DFT results

At the r²SCAN level, the (110) surface of Mg13Al16 (I-43m) shows a work function Φ of 3.84 eV.
At the HSE level, monoclinic Gd2GaAlO6 (#14) (remark: without LO-TO splitting) shows an ω_max(Γ) of 714 cm-1.
At the r²SCAN level, triclinic Rb2B10O14(OH)4·H2O (#2) shows an E_f of -2.23 eV per atom.
At the HSE level, rhombohedral Cu3TaTeS3 (#160) shows a calculated E_g^dir of 3.12 eV, a calculated E_gap with SO coupling of 2.40 eV, a density of 5.38 g/cm^3 and an energy above the convex hull of competing phases of -5 meV/atom.
According to r²SCAN, orthorhombic ZrNi2Zn3 (#44) has an average volume per atom of 13.8 Å³/atom.
According to r²SCAN, tetragonal Mn2RuAg (#123) has a G of 63 GPa and an E-modulus of 162 GPa.
In experiments on Dy3Co11B4 (P6/mmm), the saturation moment per atom is 1.08 μB. According to r²SCAN, hexagonal Dy3Co11B4 (#191) (remark: 4f moments left out; the magnetic order is undecided) has a largest atom-resolved magnetic moment of 1.95 μB, a saturation magnetization of 0.57 T, an absolute value of the spin polarization at E_F of 54 % and a lowest energy among non-FM spin configurations, referenced to FM of 2 meV per magnetic atom.
At the GGA-PBEsol level, Hf12N13 (R-3) shows an E_f of -1.87 eV per atom.
According to r²SCAN, Sr8Ca7PdO16 (P-1) has a net magnetization of 0.00 μB per atom.
At the r²SCAN level, the (131) face of monoclinic Sr2CaMg4Be2N6 (#8) (remark: may be polar) shows a surface energy per unit area of 0.88 J/m2.
According to r²SCAN, tetragonal Mn3Sc4Cr2O12 (#141) has a calculated E_g^dir of 2.45 eV.
At the r2SCAN+rVV10 level, Cs5Sc12O8N8 (P2/m) shows a net magnetization of 0.00 μB per atom.
According to r²SCAN, monoclinic NdHfGeTaO8 (#5) has an optical dielectric constant of 4.46, a lowest zone-center optical phonon frequency of 100 cm-1 and an ω_max(Γ) with LO–TO splitting of 814 cm-1.
According to DD-r2SCANH with spin-orbit coupling, trigonal ScGa5(BO3)6 (#147) has a calculated band gap of 7.91 eV.
At the an estimate of Ce³⁺'s light (r2SCAN+U ΔSCF and a learned potential's force constants, scaled to measurement) level, cubic LiBa4Lu3H6O6 (#229) shows an estimated Ce³⁺ 5d→4f emission energy of 1.62 eV.
According to r²SCAN, orthorhombic Cd2TeS (#26) (temperature: 300) has a max. principal κ_L (300 K, BTE, r2SCAN) of 3.58 W/m·K, a direction-averaged phonon thermal conductivity of the isotopically pure crystal at room temperature from the Boltzmann transport equation with r2SCAN of 3.29 W/m·K, a four-phonon scattering fraction for heat-carrying modes at room temperature from the Boltzmann transport equation with r2SCAN of 22.7 %, a thermal-conductivity-weighted median phonon mean free path at room temperature from r2SCAN BTE calculations of 122.2 nm, an aa component of the lattice thermal conductivity tensor at room temperature (BTE with r2SCAN force constants) of 3.58 W/m·K and a lattice contribution to the thermal conductivity along b at room temperature (Boltzmann transport, r2SCAN meta-GGA) of 2.91 W/m·K.